Calculated properties

- Fe$_{3}$Ti$_{2}$Sc (P4/mmm): optPBE-vdW D(E) averaged from about 0.2 eV below to about 0.2 eV above E$_{F}$ 0.625 states/eV per atom
- Y3Ni7Ge4 (C2/m), neutral Y vacancy (site 2 of 2), 28-atom cell: r2SCAN-L D(E) averaged from about 0.4 eV below to about 0.4 eV above E$_{F}$ 0.696 states/eV per atom
- Nb3Ni2 (I4/mmm): AM05 D(E) averaged from about 0.4 eV below to about 0.4 eV above E$_{F}$ 0.994 states/eV per atom
- Al$_{2}$NiIr$_{2}$Ru$_{3}$, thin film exposing the (110) face, thickness ≈ 8 Å, indices referred to the ordered cell: HSE calculated E$_{g}$ 0.00 eV